Computed values

LaRh2B2N (I4/mmm), neutral Va_Rh center, 30-atom cell, from the pure elements; PET-MAD-S 1.6 (machine-learned potential); defect formation energy: 2.63 eV
TiCu2Ga (Fm-3m), (110) surface, 6.3 Å film; DFT (PBEsol); density of states within about 0.2 eV of the Fermi level: 0.774 states/eV per atom
BaGa (100) surface (I4/mmm), 11.0 Å film; DFT (r2SCAN); surface energy: 0.67 J/m2
Ag3MnF7 (010) surface (Cm), 7.1 Å film; DFT (PBEsol); surface energy: 0.28 J/m2
TiZnGa (11-20) surface (P-6m2), 8.4 Å film; DFT (r2SCAN); surface energy: 1.55 J/m2
Mg4PtCu (I422), (100) surface, 12.8 Å film; DFT (r2SCAN); surface energy: 1.22 J/m2
Hf3NiGe2 (001) surface (Pnma), 10.2 Å film; hybrid DFT (HSE06) (remark: doubtful: it includes the strain energy of another functional's geometry); surface energy: 1.96 J/m2
MgGaAlO4 (C2/m), neutral Va_Ga center, 42-atom cell, from the pure elements; DFT (PBEsol); defect formation energy: 8.45 eV
InAl5As6 (C2), neutral As_In center, 48-atom cell; GW (G0W0 from PBE); calculated gap between filled and empty levels: 0.795 eV
In6GaSb7 (C2/m); DFT (LDA); density of states within about 0.4 eV of the Fermi level: 0.591 states/eV per atom
CaNiIn2, thin (001)-oriented layer, about 8 Å thick, with Al for the outermost In; DFT (PBEsol) (remark: doubtful); density of states within about 0.2 eV of the Fermi level: 0.578 states/eV per atom
Sr2CaSe3 (Cmcm); MACE-MPA-0 (machine-learned potential); transverse speed of sound in a polycrystal: 2.453 km/s; elastic Debye temperature: 260.9 K
Hf4Zr2GaSb2 (Amm2); DFT (r2SCAN); energy of formation: -0.66 eV/atom
Sn3GeSi6 (Cm), neutral Va_Si center (site 4 of 6), 30-atom cell, from the pure elements; DFT (LDA) (remark: doubtful: it includes the strain energy of another functional's geometry); defect formation energy: 2.00 eV
Fe3Co2Pt4 (C2/m); GAM; net moment: 1.62 μB/atom
Sr2Ca2In2N (110) surface (I41/amd), 9.1 Å film; r²SCAN+D3(BJ)-ATM; work function: 2.54 eV
Pd2AuTe6 (P-31m); hybrid DFT (HSE06); calculated band gap: 0.00 eV
CaMg2Y3 (P4/mmm), Cd_Mg center, 1 in 8; DFT (r2SCAN); substitution energy: -0.51 eV
SrAu4ZnIn (100) surface (I-4m2), 7.1 Å film; hybrid DFT (HSE06) (remark: doubtful); density of states within about 0.2 eV of the Fermi level: 0.276 states/eV per atom
W3Mo (100) surface (I4/mmm), 8.9 Å film; hybrid DFT (HSE06); calculated band gap: 0.00 eV
hafnium tungstate (P-3m1), Ta_W center, 1 in 6; DFT (r2SCAN); lattice constant a: 5.870 Å; lattice constant c: 6.158 Å; mean distance from the doped site to its 4 nearest neighbours: 1.848 Å; change in volume per atom: 0.649 %
Ba3GeO (100) surface (Pnma), 7.5 Å film; MACE-MPA-0 (machine-learned potential); surface energy: 0.30 J/m2
SrUSe2O8 (P-1), neutral O vacancy (site 2 of 8), 24-atom cell, from the pure elements; SevenNet-0 (machine-learned potential); defect formation energy: 2.98 eV
CaMg6ZnO8 (P4/mmm), neutral Li_i center, 32-atom cell; hybrid DFT (HSE06) (remark: doubtful); net spin moment of the cell: 0.500 μB; largest spin moment on one atom: 0.177 μB
Li5CuO4 (P-1), (100) surface, 13.2 Å film; r²SCAN+D3(BJ); electron affinity: 3.17 eV
IrPt2, thin (10-10)-oriented layer, about 12 Å thick ({211} on the underlying cubic axes), with Pd for the outermost Pt; hybrid DFT (HSE06); work function: 5.09 eV
Cd2HgSe2Te (Imm2); mBEEF; mean electron mass: 0.04 m_e
ScTiIrNi (110) surface (F-43m), 8.8 Å film; HISS+SOC; density of states within about 0.2 eV of the Fermi level: 0.484 states/eV per atom
Ba2ZrTiO6 (P4mm), neutral Va_O center (next to 1 Ti and 1 Zr), 30-atom cell; DD-PBE0; calculated gap between filled and empty levels: 0.000 eV; largest spin moment on one atom: 0.245 μB
LaRhNiAl2 (100) surface (P4/nmm), 8.5 Å film; hybrid DFT (HSE06); work function: 3.68 eV
Pd6SnTe2 (100) surface (I4mm), 4.0 Å film; DFT (r2SCAN) (remark: doubtful); work function: 4.76 eV
Heusler TiPd2Al (110) surface, 10.9 Å film; hybrid DFT (HSE06); density of states within about 0.2 eV of the Fermi level: 0.501 states/eV per atom